r2SCAN+rVV10 gives a single Mn adatom on Pt(111) under 1.5% of biaxial compression a distance to the nearest Pt atom (at the easiest hop's saddle) of 2.44 Å, a height above the clean surface's outermost atom (at the easiest hop's saddle) of 1.95 Å, a Bader charge (at the easiest hop's saddle) of 0.94 e and a magnitude of its Hirshfeld spin moment (at the easiest hop's saddle) of 4.63 μB.